We ran rev-vdW-DF2 on the elementary step CH3NH2* → CH2NH2* + H* at the Co/Si-terminated (100) surface of CoSi and found that its C-H distance in the transition state (breaking bond) is 1.54 Å, its magnitude of the transition state's imaginary frequency (rigid slab) is 840 cm-1, its net Bader charge on the adsorbate in the transition state is -0.25 e and its zero-point correction to the forward barrier is -0.16 eV.
When the reaction O-H* + Hf(NEtMe)4 → O-Hf(NEtMe)3* + HNEtMe (Hf(NEtMe)4 = tetrakis(ethylmethylamido)hafnium) at a full inhibitor layer of acetic acid (bound by AcOH + OH* → C2H3O2* + H2O; 6.7 per nm²), less one molecule per cell, on amorphous HfO2 with 6.7 OH per nm² (1.19 nm² cell, gas at 10 Pa) is calculated with transition-state theory on ωB97M-V//r2SCAN+rVV10 (remark: not checked against measurements; a surface atom is drawn up, over an unknown barrier; crowded by its periodic images; from a constrained structure, not a true saddle; one patch of a glass that a learned potential made; the separated products may be too high; the true top may be higher; with estimated vibrations), the log10 of the net rate per site in s⁻¹, ignoring competing reactions (150 °C) is -5.9, the log10 of the net rate per site in s⁻¹, ignoring competing reactions (250 °C) is -6.2 and the log10 of the net rate per site in s⁻¹, ignoring competing reactions (350 °C) is -6.3.